First-principles data

* FeAu2In (Pmmm), +1.5% uniaxial strain along [100]: DFT-r2SCAN magnetic moment 0.00 μ_B/atom
* Fe3Pt2Pd3 (P-4m2): DFT-r2SCAN magnetic moment 1.41 μ_B/atom
* cubic MnCo₂Pb (Fm-3m), +0.75% [001] uniaxial strain: PBEsol+SOC magnetic moment 1.27 μ_B/atom
* cubic Mn₂CoSi (F-43m): rev-vdW-DF2+SOC (remark: doubtful) magnetic moment 0.75 μ_B/atom
* RuPt6Ni (P4/mmm), on the lattice of RuIr6Ni: HSE12s (remark: doubtful) magnetic moment 0.79 μ_B/atom
* rhombohedral Y₆FeO₁₂ (R-3): DFT-PBEsol magnetic moment 0.21 μ_B/atom
* orthorhombic Ag₂FeSnS₄ (Fmm2): DFT (LDA) magnetic moment 0.00 μ_B/atom
* Ba2SrRhSe6 (Fm-3m): DFT (LDA) magnetic moment 0.00 μ_B/atom
* tetragonal YMn₂C₂ (I4/mmm), ferromagnetic (100) sheets with alternating magnetization: TASK magnetic moment 0.00 μ_B/atom
* cubic Rb₄MoS₄ (P-43m): HSE06@PBE magnetic moment 0.22 μ_B/atom
* orthorhombic NbMnCoPt (Pmmm): DFT (LDA) magnetic moment 0.32 μ_B/atom
* CrPt5P (P4/mmm), spins parallel: DFT-PBEsol magnetic moment 0.46 μ_B/atom